DFT results

PBEsol+DMFT gives Co2Fe3 in P-3m1 ((0001) in-plane biaxial strain of -3%) a maximum long-time d-shell magnetic moment in the paramagnetic phase of 2.270 μ_B and an instantaneous d-shell moment (maximum over sites) of 2.580 μ_B. PBEsol+DMFT gives Ti2FeIrCo2Al2 in P-4m2 a maximum long-time d-shell magnetic moment in the paramagnetic phase of 0.348 μ_B, an instantaneous d-shell moment (maximum over sites) of 1.653 μ_B and a quasiparticle mass enhancement of 1.562.